| Formula | Case | Method | Remark | Result |
|---|---|---|---|---|
| H-transfer step from adsorbed CH2CH(CH2)O to the Mo(321) surface, CH2CH(CH2)O* → CH2CH(CH)O* + H* | - | r2SCAN+rVV10//rev-vdW-DF2 | not checked against measurements | reaction energy relative to isolated adsorbed species, without coadsorbate interactions -0.22 eV |
| Ru(CH2CHCHCH2)(ad) + O(ad) → Ru(ad) + CH2CHCHCH2O(ad) on Ru(10-15) | - | RPBE//rev-vdW-DF2 | this method puts whole depositions too far uphill | reaction energy relative to isolated adsorbed species, without coadsorbate interactions 0.91 eV |
| (0001)-oriented α-quartz (SiO2) with 9.7 × 10¹⁴ geminal surface hydroxyls per cm² | etch step (*O)Si(OH)3 + H2O(g) + NH3(g) → *OH + NH3(g) + Si(OH)4(g) (H2O breaking the last Si-O back bond, with NH3 as the proton's relay; once the site has reacted with 1 H2O), 1.44 nm² surface cell | HSE06-D3(BJ)//r2SCAN+rVV10 with a ωB97M-V cluster correction | not checked against measurements; other bonds change too | E(separated products) − E(separated reactants) 0.86 eV; E(adsorbed products) − E(separated reactants) -0.57 eV; energy cost of releasing both volatile products from the surface into the gas phase 1.43 eV |